DFT results

Calculations on La2Al3 (Cmce) with DFT-r2SCAN yield a shortest Al–Al distance of 2.70 Å and a minimum La–Al interatomic distance of 3.27 Å. With DFT-r2SCAN, we obtain for Rb2RuF8 (C2/m) a minimum Ru–F interatomic distance of 1.86 Å, a shortest F–F distance of 1.98 Å and a minimum Rb–F interatomic distance of 2.74 Å. With DFT-r2SCAN, we obtain for YRhPt₄ (Cmmm) a minimum Rh–Pt interatomic distance of 2.63 Å and a minimum Y–Pt interatomic distance of 3.04 Å. With DFT-r2SCAN, we obtain for Cr5Rh6Zn (Immm) a minimum Rh–Zn interatomic distance of 2.61 Å and a minimum Cr–Rh interatomic distance of 2.62 Å. With DFT-r2SCAN, we obtain for Au₅Ga₂Sb₂ (P1̄) a minimum Au–Ga interatomic distance of 2.62 Å and a minimum Au–Sb interatomic distance of 2.85 Å. With r2SCAN+rVV10, we obtain for AlAsS3 (C2/m) a minimum As–S interatomic distance of 2.27 Å and a minimum Al–S interatomic distance of 2.29 Å. Calculations on CaRhIrP2 (C2/m) with DFT-r2SCAN yield a minimum Rh–P interatomic distance of 2.28 Å, a minimum Ir–P interatomic distance of 2.30 Å and a minimum Ca–P interatomic distance of 3.03 Å. Calculations on Na₃PuBr₇ (Cm) with r2SCAN+rVV10 yield a minimum Pu–Br interatomic distance of 2.74 Å and a minimum Na–Br interatomic distance of 2.78 Å. With DFT-r2SCAN, we obtain for Sr₃OS₂ (C2/c) a minimum Sr–O interatomic distance of 2.46 Å and a minimum Sr–S interatomic distance of 2.91 Å. With DFT-r2SCAN, we obtain for Sc₂ZrZnN (P4/mmm) a minimum Sc–N interatomic distance of 2.18 Å, a minimum Zr–N interatomic distance of 2.23 Å and a minimum Zr–Zn interatomic distance of 3.09 Å. With DFT-r2SCAN, we obtain for Y₃Ni₁₃B₂ (P6/mmm) a minimum Ni–B interatomic distance of 2.02 Å, a shortest Ni–Ni distance of 2.41 Å, a minimum Y–B interatomic distance of 2.84 Å and a minimum Y–Ni interatomic distance of 2.84 Å. Calculations on Y₂InTe₄ (C2/m) with r2SCAN+rVV10 yield a minimum Y–Te interatomic distance of 3.03 Å and a minimum In–Te interatomic distance of 3.10 Å. With r2SCAN+rVV10, we obtain for Y₆Rh₂AsTe₃ (C2/m) a minimum Y–Rh interatomic distance of 2.79 Å, a minimum Y–As interatomic distance of 2.88 Å and a minimum Y–Te interatomic distance of 3.12 Å. Calculations on ordered AgIn₁.₅Ga₄.₅ (Immm) with DFT-r2SCAN yield a shortest Ga–Ga distance of 2.57 Å, a minimum Ag–Ga interatomic distance of 2.72 Å and a minimum In–Ga interatomic distance of 3.11 Å. With DFT-r2SCAN, we obtain for LiAgF2 (C2/m) a minimum Li–F interatomic distance of 2.02 Å and a minimum Ag–F interatomic distance of 2.13 Å. Calculations on Sn₂VF₈ (C2/m) with r2SCAN+U+rVV10 yield a minimum V–F interatomic distance of 1.77 Å and a minimum Sn–F interatomic distance of 2.19 Å. With DFT-r2SCAN, we obtain for ZrPd8Zn2 (C2/m) a minimum Pd–Zn interatomic distance of 2.58 Å and a minimum Zr–Pd interatomic distance of 2.71 Å. Calculations on Sr2Pd3ZnSi4 (P-4m2) with DFT-r2SCAN yield a minimum Pd–Si interatomic distance of 2.46 Å, a minimum Zn–Si interatomic distance of 2.52 Å and a minimum Sr–Si interatomic distance of 3.25 Å. With DFT-r2SCAN, we obtain for CaIr2Al2 (P4/nmm) a minimum Ir–Al interatomic distance of 2.45 Å and a minimum Ca–Ir interatomic distance of 3.20 Å. With DFT-r2SCAN, we obtain for La2MgIr3Si4 (P-4m2) a minimum Ir–Si interatomic distance of 2.42 Å, a minimum Mg–Si interatomic distance of 2.58 Å and a minimum La–Si interatomic distance of 3.23 Å. With DFT-r2SCAN, we obtain for Ag₈Zn₃In₂ (P2/m) a minimum Ag–Zn interatomic distance of 2.67 Å and a minimum Ag–In interatomic distance of 2.87 Å. Calculations on AuCrSnS3 (Cmcm) with DFT-r2SCAN yield a minimum Au–S interatomic distance of 2.35 Å, a minimum Cr–S interatomic distance of 2.43 Å and a minimum Sn–S interatomic distance of 2.62 Å. With DFT-r2SCAN, we obtain for CaAgSn2 (I4/mmm) a minimum Ag–Sn interatomic distance of 2.95 Å, a minimum Ca–Ag interatomic distance of 3.14 Å and a minimum Ca–Sn interatomic distance of 3.24 Å. Calculations on Na3Ba2PaTe6 (C2/m) with r2SCAN+rVV10 yield a minimum Pa–Te interatomic distance of 3.01 Å, a minimum Na–Te interatomic distance of 3.18 Å and a minimum Ba–Te interatomic distance of 3.41 Å. With r2SCAN+U, we obtain for CaZnCo2F8 (Cmmm) a minimum Co–F interatomic distance of 2.01 Å, a minimum Zn–F interatomic distance of 2.03 Å and a minimum Ca–F interatomic distance of 2.20 Å. With DFT-r2SCAN, we obtain for KNa₂POS₃ (Cm) a minimum P–O interatomic distance of 1.53 Å, a minimum P–S interatomic distance of 2.05 Å, a minimum Na–O interatomic distance of 2.32 Å and a minimum K–O interatomic distance of 2.95 Å. Calculations on NiPd₅Al₂ (Pbam) with DFT-r2SCAN yield a minimum Ni–Pd interatomic distance of 2.54 Å and a minimum Pd–Al interatomic distance of 2.58 Å. With DFT-r2SCAN, we obtain for Ag₅AsS₅ (C2/m) a minimum Ag–S interatomic distance of 2.45 Å and a minimum As–S interatomic distance of 2.52 Å. Calculations on FeNi₂Zn (Pmmm) with DFT-r2SCAN yield a minimum Fe–Ni interatomic distance of 2.48 Å and a minimum Ni–Zn interatomic distance of 2.51 Å. Calculations on Na₄Ce₃NdS₈ (R3̄m) with DFT-r2SCAN yield a minimum Nd–S interatomic distance of 2.85 Å, a minimum Ce–S interatomic distance of 2.86 Å and a minimum Na–S interatomic distance of 2.97 Å. With DFT-r2SCAN, we obtain for MoCo₃Ni₄ (I4/mmm) a shortest Co–Co distance of 2.46 Å, a minimum Mo–Co interatomic distance of 2.46 Å and a shortest Ni–Ni distance of 2.46 Å. Calculations on SnV₂(PO₄)₃ (C2) with r2SCAN+U yield a minimum P–O interatomic distance of 1.51 Å, a minimum V–O interatomic distance of 1.81 Å and a minimum Sn–O interatomic distance of 2.22 Å.